First-principles data

Compound & Case & Theory & Highest Hirshfeld spin population on one cyclopentadienyl ligand & sum of Hirshfeld atomic spin populations over the NH3 ligand \\
\hline
gaseous MgCp2(NH3)⁺ & doublet, cation of: amminebis(cyclopentadienyl)magnesium & ωB97X-D3(BJ) & 0.86 & 0.01 \\